Calculated properties

r2SCAN+rVV10 predicts that Fe5Co in P2/m has a magnetic moment per atom of 2.47 μ_B/atom.
HSE06 gives FePd₃Cu in Cmcm a magnetic moment per atom of 0.87 μ_B/atom.
r²SCAN predicts that the (100) surface plane of Ba₂CrO₃F in P4/nmm (9.8 Å thick layer) has a magnetic moment per atom of 0.43 μ_B/atom.
PBEsol predicts that the (110) surface plane of Mn₄FePtNi₄ in P4/m (18.8 Å thick layer) (remark: doubtful: the cells may differ in a second way, such as a distortion that only some of them made, so their differences needn't come from the stated change) has a magnetic moment per atom of 2.07 μ_B/atom.
mTASK gives Mg₂CuF₈ in C2/m a magnetic moment per atom of 0.09 μ_B/atom.
PBEsol+SOC predicts that the (100) surface plane of Fe₂Pt₂PdNi₂ in C2/m (8.1 Å thick layer) has a magnetic moment per atom of 1.22 μ_B/atom.
PBEsol+U predicts that SmTlSe₂ in R3̄m has a magnetic moment per atom of 1.45 μ_B/atom.
r²SCAN predicts that PdNi2 in Immm has a magnetic moment per atom of 0.63 μ_B/atom.
rVV10 gives the (010) surface of PuNiC2 in Amm2 (4.5 Å film) a magnetic moment per atom of 1.44 μ_B/atom.
PBEsol predicts that the (001) surface plane of Np₂Se₅ in P4₂/nmc (15.5 Å thick layer) (remark: doubtful: the k-mesh, or the interpolation on it, may be too coarse) has a magnetic moment per atom of 0.93 μ_B/atom.
r²SCAN predicts that the (112̄0) surface plane of RbMgCrBr₆ in P312 (6.6 Å thick layer) has a magnetic moment per atom of 0.33 μ_B/atom.
HSEsol predicts that the (010) surface of EuI2 in Pbca (14.8 Å film) has a magnetic moment per atom of 2.33 μ_B/atom.
r²SCAN predicts that the (010) surface of Co3NiCu3 in Imm2 (8.7 Å film) has a magnetic moment per atom of 0.91 μ_B/atom.
PBEsol predicts that a (110) film of Rh4Pt5 (about 12 Å thick ({100} on the underlying cubic axes), with Ni for the outermost Pt) has a magnetic moment per atom of 0.34 μ_B/atom.
HSE06 gives the (100) surface plane of Rh₄CoNi₅ in C2/m (12.8 Å thick layer) (remark: doubtful: the run may have ended in a false, metastable or unconverged electronic or spin state) a magnetic moment per atom of 1.19 μ_B/atom.
HSE06 predicts that CoPt₃CuNi₃ in C2 has a magnetic moment per atom of 0.74 μ_B/atom.
r²SCAN predicts that the (112̄0) surface plane of CoAg₂Al₂ in R3m (7.0 Å thick layer) has a magnetic moment per atom of 0.34 μ_B/atom.
r²SCAN predicts that the (110) surface plane of IrCoGa₂ in P4/mmm (4.2 Å thick layer) has a magnetic moment per atom of 0.37 μ_B/atom.
r2SCAN+rVV10 predicts that the (010) surface plane of Ca₂CrNbO₆ in P2₁/c (5.5 Å thick layer) (remark: not the ground state) has a magnetic moment per atom of 0.30 μ_B/atom.
HSE06 predicts that the (112̄0) surface plane of LaNiO₆I in P312 (7.8 Å thick layer) has a magnetic moment per atom of 0.07 μ_B/atom.
mBEEF gives the (101̄0) surface plane of LiOsF₆ in R3̄ (4.6 Å thick layer) a magnetic moment per atom of 0.38 μ_B/atom.
r²SCAN gives LiEuO₂ in Pnma a magnetic moment per atom of 1.50 μ_B/atom.
r²SCAN predicts that Nb₂FeB₂ in P4/mbm has a magnetic moment per atom of 0.42 μ_B/atom.
BEEF-vdW gives the (110) surface plane of Ti₅RhCo₄ in P4/mmm (8.3 Å thick layer) a magnetic moment per atom of 0.07 μ_B/atom.